Crystal	Case	Method	Remark	Thermochemical threshold energy at 0 K [eV]
the gas-phase dissociative electron attachment e⁻ + Zn(OH)(acac) → Zn(acac)⁻ + OH	acac: acetylacetonato	ωB97M-V//ωB97X-D3(BJ)	not checked against measurements	2.82
the gas-phase dissociative ionization e⁻ + AlMeCl2 → AlCl2 + CH3⁺ + 2 e⁻	-	CCSD(T)//ωB97X-D3(BJ)	not checked against measurements	13.39
gas-phase dissociative electron attachment e⁻ + MnCp(OH) → MnCp + OH⁻	-	r2SCAN-D4//ωB97X-D3(BJ)	not checked against measurements	2.41
the gas-phase dissociative electron attachment e⁻ + WH2Cl → WHCl⁻ + H	-	r2SCAN-D4//ωB97X-D3(BJ)	not checked against measurements	1.56
gas-phase electron-impact dissociative ionization e + SiOCl(OH) → SiOCl⁺ + OH + 2e	-	B2GP-PLYP-D3(BJ)//ωB97X-D3(BJ)	not checked against measurements	14.45
gas-phase negative ion formation via e⁻ + RuCl₂(CO)₂ → RuCl(CO)₂ + Cl⁻	-	CCSD(T)//ωB97X-D3(BJ)	not checked against measurements	-0.70
gas-phase dissociative electron attachment e⁻ + InMe2(iPr) → InMe(iPr)⁻ + CH3	-	PBE0-D3(BJ)//ωB97X-D3(BJ)	not checked against measurements	1.36
gas-phase dissociative electron attachment e⁻ + ZnMeEt → ZnEt + CH3⁻	-	r2SCAN-D4//ωB97X-D3(BJ)	not checked against measurements	2.99
dissociative electron attachment to gas-phase Mo(CF₃)Cl₅ producing MoCl₅⁻ and CF₃	-	B2GP-PLYP-D3(BJ)//ωB97X-D3(BJ)	not checked against measurements	-3.38
gas-phase negative ion formation via e⁻ + PtOF → PtF⁻ + O	-	CCSD(T)//ωB97X-D3(BJ)	not checked against measurements; a ground state's spin is unsure	1.85
the gas-phase dissociative electron attachment e⁻ + PtCl → Pt⁻ + Cl	-	r2SCAN-D4//ωB97X-D3(BJ)	not checked against measurements	1.32
the gas-phase dissociative electron attachment e⁻ + Ni(C2Me2)(CO)2 → Ni(CO)2⁻ + MeC≡CMe	C2Me2: 2-butyne	PBE0-D3(BJ)//ωB97X-D3(BJ)	not checked against measurements; the double hybrid and the other functionals disagree	0.94
gas-phase dissociative ionization e⁻ + GaMe2(GeH3) → GaMe2⁺ + GeH3 + 2 e⁻	-	r2SCAN-D4//ωB97X-D3(BJ)	not checked against measurements	8.77
gas-phase dissociative electron attachment e⁻ + SiF2(OEt) → SiF2 + OEt⁻	-	ωB97M-V//ωB97X-D3(BJ)	not checked against measurements	1.06
gas-phase dissociative ionization e⁻ + Mg(NH2)(OtBu) → Mg(OtBu) + NH2⁺ + 2 e⁻	-	ωB97M-V//ωB97X-D3(BJ)	not checked against measurements	14.74
the gas-phase ion-pair formation e⁻ + SiH3(CH2SiMe3) → SiH3⁻ + CH2SiMe3⁺ (rearranged) + e⁻	-	PBE0-D3(BJ)//ωB97X-D3(BJ)	not checked against measurements	8.70
the gas-phase dissociative electron attachment e⁻ + WO2(OH)(OtBu) → WO2(OH) + OtBu⁻	-	ωB97M-V//ωB97X-D3(BJ)	not checked against measurements	3.02
gas-phase dissociative electron attachment e⁻ + Me2S → SMe⁻ + CH3	parent molecule: dimethyl sulfide	CCSD(T)//ωB97X-D3(BJ)	not checked against measurements	1.27
gas-phase electron-impact dissociative ionization TaFCl + e⁻ → F⁺ + TaCl + 2e⁻	-	CCSD(T)//ωB97X-D3(BJ)	not checked against measurements; includes a large, rough spin-orbit shift; a ground state's spin is unsure	23.89
the gas-phase dissociative ionization e⁻ + WS3 → WS2⁺ + S + 2 e⁻	-	PBE0-D3(BJ)//ωB97X-D3(BJ)	not checked against measurements	12.81
the gas-phase dissociative ionization e⁻ + Si(O)HBr → Si(O)H⁺ (rearranged) + Br + 2 e⁻	-	r2SCAN-D4//ωB97X-D3(BJ)	not checked against measurements	10.36
gas-phase EI fragmentation SiFClBr + e⁻ → [SiClBr]⁺ + F + 2e⁻	-	ωB97M-V//ωB97X-D3(BJ)	not checked against measurements	13.93
gas-phase ion-pair formation e⁻ + AsH2(iPr) → AsH(iPr)⁺ (rearranged) + H⁻ + e⁻	-	B2GP-PLYP-D3(BJ)//ωB97X-D3(BJ)	not checked against measurements	10.28
the gas-phase dissociative ionization e⁻ + CFCl2Br → CFClBr⁺ + Cl + 2 e⁻	-	r2SCAN-D4//ωB97X-D3(BJ)	-	11.15
the gas-phase dissociative ionization e⁻ + SiHBrI → SiBrI + H⁺ + 2 e⁻	-	B2GP-PLYP-D3(BJ)//ωB97X-D3(BJ)	not checked against measurements	15.63
electron-induced heterolytic cleavage SiH₂BrI → SiH₂Br⁺ + I⁻ in the gas phase	-	r2SCAN-D4//ωB97X-D3(BJ)	not checked against measurements	7.97
dissociative electron ionisation of an isolated RhO molecule into Rh⁺, neutral O and 2 outgoing electrons	-	ωB97M-V//ωB97X-D3(BJ)	not checked against measurements; unsure, as CCSD(T) disagrees; an atom's spin-orbit lowering may be too small	11.16
fragmentation of a free MoCl molecule into the Mo⁻ anion and atomic chlorine upon electron capture	-	PBE0-D3(BJ)//ωB97X-D3(BJ)	not checked against measurements	3.40
gas-phase electron-impact dissociative ionization MoOF₃ + e⁻ → F⁺ + MoOF₂ + 2e⁻	-	ωB97M-V//ωB97X-D3(BJ)	not checked against measurements	22.04
the gas-phase dissociative electron attachment e⁻ + MoCp2(NH2) → MoCp(NH2)⁻ + Cp	-	PBE0-D3(BJ)//ωB97X-D3(BJ)	not checked against measurements	3.13
the gas-phase dissociative electron attachment e⁻ + AlMe2(AsH3) → AlMe(AsH3)⁻ + CH3	-	ωB97M-V//ωB97X-D3(BJ)	not checked against measurements	2.00
gas-phase dissociative ionization e⁻ + Mo(MeCp)(CO)(NO) → Mo(MeCp)(CO)⁺ + NO + 2 e⁻	-	r2SCAN-D4//ωB97X-D3(BJ)	not checked against measurements	10.03